When TaMoS3Se (#156) is calculated with LDA+SOC (remark: doubtful), the density of states within about 0.4 eV of the Fermi level is 0.342 states/eV per atom.
When a neutral indium-site vacancy (V_In) in rock-salt indium(III) nitride (#225) (simulation box of 32 atoms) is calculated with PBE (remark: doubtful), the density of states within about 0.4 eV of the Fermi level is 0.391 states/eV per atom.
We ran PBE on PdAu2Cu5 (#123) and found that its density of states within about 0.4 eV of the Fermi level is 0.293 states/eV per atom.
When NbMoS2Se2 (#187) is calculated with GFN1-xTB (tight binding), the density of states within about 0.4 eV of the Fermi level is 0.535 states/eV per atom.
We ran PBEsol on a chlorine substitutional on sulfur (Cl_S) in Pt2SSe2Te (#8) (1 of 6 replaced) and found that its density of states within about 0.4 eV of the Fermi level is 0.313 states/eV per atom.
We ran TPSS on TaNbCN (P3m1) and found that its density of states within about 0.4 eV of the Fermi level is 0.377 states/eV per atom.
When a lead substitutional on indium (Pb_In) (next to 9 In and 3 Sn) in Ag3In3Sn2 (#156) (1 of 12 replaced) is calculated with LDA, the density of states within about 0.4 eV of the Fermi level is 0.389 states/eV per atom.
When a nickel substitutional on cobalt (Ni_Co) in β-cobalt aluminide (12.5% Ni-doped) is calculated with PBEsol (remark: doubtful), the density of states within about 0.4 eV of the Fermi level is 0.497 states/eV per atom.